Crystal & Symmetry & System & Functional & Result \\
\hline
Y$_3$Cu$_4$Au$_2$ & C2/m, No. 12 & 197Au nuclear gamma resonance (NGR) spectrum & r2SCAN & Au quadrupole splitting 3.32 mm/s; principal component of the electric field gradient at the gold site 31.1 ×10²¹ V/m²; electric field gradient asymmetry η at the gold nucleus 0.20 \\
Y$_2$Ni$_4$AuAs$_3$ & P$\bar{4}$m2, No. 115 & 197Au nuclear gamma resonance (NGR) spectrum & r2SCAN & Au quadrupole splitting -0.60 mm/s; principal component of the electric field gradient at the gold site -5.62 ×10²¹ V/m²; electric field gradient asymmetry η at the gold nucleus 0.00 \\
AuRh(SO$_4$)$_2$ & C2/m, No. 12 & 197Au nuclear gamma resonance (NGR) spectrum & r2SCAN & Au quadrupole splitting -2.29 mm/s; principal component of the electric field gradient at the gold site -21.1 ×10²¹ V/m²; electric field gradient asymmetry η at the gold nucleus 0.36 \\
La6IrGa2 & Amm2 & 193Ir Mössbauer spectrum & r2SCAN & Ir quadrupole splitting 2.11 mm/s; principal component of the electric field gradient at the iridium site 13.1 ×10²¹ V/m²; electric field gradient asymmetry η at the iridium nucleus 0.54 \\
Fe$_2$IrGa & P4/mmm, No. 123 & 193Ir nuclear gamma resonance (NGR) spectrum & r2SCAN & Ir quadrupole splitting -3.86 mm/s; principal component of the electric field gradient at the iridium site -25.1 ×10²¹ V/m²; electric field gradient asymmetry η at the iridium nucleus 0.00 \\
MgAu$_3$ & P6$_3$/mmc, No. 194 & 197Au nuclear gamma resonance (NGR) spectrum & r2SCAN & Au quadrupole splitting -0.75 mm/s; principal component of the electric field gradient at the gold site -6.37 ×10²¹ V/m²; electric field gradient asymmetry η at the gold nucleus 0.86 \\
TlIrO$_3$ & R$\bar{3}$, No. 148 & 193Ir nuclear gamma resonance (NGR) spectrum & r²SCAN+rVV10 & Ir quadrupole splitting -2.75 mm/s; principal component of the electric field gradient at the iridium site -17.9 ×10²¹ V/m²; electric field gradient asymmetry η at the iridium nucleus 0.00 \\
Cr$_2$IrPt & Pmm2, No. 25 & 193Ir nuclear gamma resonance (NGR) spectrum & r2SCAN & Ir quadrupole splitting -1.45 mm/s; principal component of the electric field gradient at the iridium site -9.04 ×10²¹ V/m²; electric field gradient asymmetry η at the iridium nucleus 0.52 \\
ZrRhIr & P6$_3$/mmc, No. 194 & 193Ir nuclear gamma resonance (NGR) spectrum & r2SCAN & Ir quadrupole splitting -1.32 mm/s; principal component of the electric field gradient at the iridium site -8.53 ×10²¹ V/m²; electric field gradient asymmetry η at the iridium nucleus 0.00 \\
IrCuAu & P4/nmm, No. 129 & 193Ir nuclear gamma resonance (NGR) spectrum & r2SCAN & Ir quadrupole splitting -0.58 mm/s; principal component of the electric field gradient at the iridium site -3.74 ×10²¹ V/m²; electric field gradient asymmetry η at the iridium nucleus 0.00 \\
RbNa$_2$Au$_3$As$_2$ & R$\bar{3}$m, No. 166 & 197Au nuclear gamma resonance (NGR) spectrum & r²SCAN+rVV10 & Au quadrupole splitting -4.00 mm/s; principal component of the electric field gradient at the gold site -37.6 ×10²¹ V/m²; electric field gradient asymmetry η at the gold nucleus 0.12 \\
AuAs$_3$Te$_4$ & I4/mmm, No. 139 & 197Au nuclear gamma resonance (NGR) spectrum & r²SCAN+rVV10 & Au quadrupole splitting 0.09 mm/s; principal component of the electric field gradient at the gold site 0.86 ×10²¹ V/m²; electric field gradient asymmetry η at the gold nucleus 0.00 \\
Rh$_9$Ir$_2$Pt & P4/mmm, No. 123 & 193Ir nuclear gamma resonance (NGR) spectrum & r2SCAN & Ir quadrupole splitting -0.19 mm/s \\
BaRhIrSb$_2$ & I$\bar{4}$m2, No. 119 & 193Ir nuclear gamma resonance (NGR) spectrum & r²SCAN+rVV10 & Ir quadrupole splitting 0.30 mm/s; principal component of the electric field gradient at the iridium site 1.97 ×10²¹ V/m²; electric field gradient asymmetry η at the iridium nucleus 0.00 \\
Rb$_8$Au$_3$Br$_4$Cl & R$\bar{3}$m, No. 166 & 197Au nuclear gamma resonance (NGR) spectrum & r²SCAN+rVV10 & Au quadrupole splitting -0.08 mm/s; principal component of the electric field gradient at the gold site -0.75 ×10²¹ V/m²; electric field gradient asymmetry η at the gold nucleus 0.51 \\
Ti$_4$Cu$_3$Au & P4mm, No. 99 & 197Au nuclear gamma resonance (NGR) spectrum & r2SCAN & Au quadrupole splitting -1.40 mm/s; principal component of the electric field gradient at the gold site -13.2 ×10²¹ V/m²; electric field gradient asymmetry η at the gold nucleus 0.00 \\
ScIr$_2$PdB & P4/mmm, No. 123 & 193Ir nuclear gamma resonance (NGR) spectrum & r2SCAN & Ir quadrupole splitting 3.24 mm/s; principal component of the electric field gradient at the iridium site 18.4 ×10²¹ V/m²; electric field gradient asymmetry η at the iridium nucleus 0.96 \\
Zr$_2$IrGe$_2$ & P4/mbm, No. 127 & 193Ir nuclear gamma resonance (NGR) spectrum & r2SCAN & Ir quadrupole splitting -2.14 mm/s; principal component of the electric field gradient at the iridium site -13.9 ×10²¹ V/m²; electric field gradient asymmetry η at the iridium nucleus 0.00 \\
Rh$_2$IrPt$_9$ & P4/mmm, No. 123 & 193Ir nuclear gamma resonance (NGR) spectrum & r2SCAN & Ir quadrupole splitting 0.23 mm/s \\
Ca$_2$Pd$_3$AuSi$_4$ & P$\bar{4}$m2, No. 115 & 197Au nuclear gamma resonance (NGR) spectrum & r2SCAN & Au quadrupole splitting 0.06 mm/s; principal component of the electric field gradient at the gold site 0.53 ×10²¹ V/m²; electric field gradient asymmetry η at the gold nucleus 0.00 \\
Ba$_3$IrPt & R$\bar{3}$m, No. 166 & 193Ir nuclear gamma resonance (NGR) spectrum & r²SCAN+rVV10 & Ir quadrupole splitting 3.14 mm/s; principal component of the electric field gradient at the iridium site 20.4 ×10²¹ V/m²; electric field gradient asymmetry η at the iridium nucleus 0.00 \\
YMgAu$_2$ & P4/mmm, No. 123 & 197Au nuclear gamma resonance (NGR) spectrum & r2SCAN & Au quadrupole splitting -0.65 mm/s; principal component of the electric field gradient at the gold site -6.17 ×10²¹ V/m²; electric field gradient asymmetry η at the gold nucleus 0.00 \\
Sc2IrAuGa4 & Amm2 & 197Au Mössbauer spectrum & r2SCAN & Au quadrupole splitting 1.80 mm/s; principal component of the electric field gradient at the gold site 16.6 ×10²¹ V/m²; electric field gradient asymmetry η at the gold nucleus 0.38 \\
Pd3PtAu2 & P4/mmm & 197Au Mössbauer spectrum & r2SCAN & Au quadrupole splitting 0.05 mm/s; principal component of the electric field gradient at the gold site 0.44 ×10²¹ V/m²; electric field gradient asymmetry η at the gold nucleus 0.00 \\